Formula	Space group	Functional	CIELAB lightness L*	CIELAB a*	Colour coordinate b*	C*
tetragonal TaMnRuAl intermetallic	P4mm, #99	DFT-r2SCAN	77	1	3	3
Sc2ZrCu3Al3	Amm2	DFT-r2SCAN	79	1	-2	2